In$_2$Ir$_3$Zr$_2$ (R-3m, No. 166), $\mathrm{V_{Zr}}^{0}$, supercell of 28 atoms | r²SCAN | electronic DOS in a window of about ±0.4 eV centered on the Fermi energy 0.404 states/eV per atom
AlB2-type chromium diboride, $\mathrm{Sb_{Cr}}$, substituted fraction x = 1/8 | LDA | electronic DOS in a window of about ±0.4 eV centered on the Fermi energy 0.684 states/eV per atom | spin polarization near E$_F$ 26.72 % | total magnetic moment per cell 5.425 Bohr magnetons | largest atomic spin magnetic moment 1.089 Bohr magnetons
Ag$_3$LaZn$_2$ (P6/mmm, No. 191) | optPBE-vdW | electronic DOS in a window of about ±0.4 eV centered on the Fermi energy 0.570 states/eV per atom
CGe$_2$Si$_3$ (P3m1, No. 156), $\mathrm{V_{Ge}}^{0}$ (site 1 of 2), supercell of 24 atoms | GGA-PBEsol | electronic DOS in a window of about ±0.4 eV centered on the Fermi energy 0.251 states/eV per atom
Al5Ge (Cmmm) | r²SCAN | electronic DOS in a window of about ±0.4 eV centered on the Fermi energy 0.382 states/eV per atom
AuMg$_2$Pt$_5$ (Pbam, No. 55) | r²SCAN | electronic DOS in a window of about ±0.4 eV centered on the Fermi energy 0.713 states/eV per atom
Ca$_2$CdGe$_2$Hg (P-4m2, No. 115) | GGA-PBEsol | electronic DOS in a window of about ±0.4 eV centered on the Fermi energy 0.299 states/eV per atom | enthalpy of mixing ΔH$_{mix}$ from the P4/nmm end members CaHgGe and CaCdGe -4.587 meV atom⁻¹
dichromium carbide (R-3m, No. 166), $\mathrm{P_{C}}$, 25% P doping | MS-B86bl | electronic DOS in a window of about ±0.4 eV centered on the Fermi energy 0.787 states/eV per atom
Al$_2$GaMgZn (I4mm, No. 107), $\mathrm{Hg_{Al}}$, substituted fraction x = 1/10 | HSE12s | electronic DOS in a window of about ±0.4 eV centered on the Fermi energy 0.213 states/eV per atom
BiN$_2$SnTi$_4$ (P-6m2, No. 187), $\mathrm{As_{Bi}}$, substituted fraction x = 1/4 | OFR2 | electronic DOS in a window of about ±0.4 eV centered on the Fermi energy 0.573 states/eV per atom
WNiGe (Pnma) | WC | electronic DOS in a window of about ±0.4 eV centered on the Fermi energy 0.482 states/eV per atom
La$_3$S$_8$Y$_5$ (R-3m, No. 166), $\mathrm{V_{La}}^{0}$, supercell of 32 atoms | GGA-PBEsol | electronic DOS in a window of about ±0.4 eV centered on the Fermi energy 0.420 states/eV per atom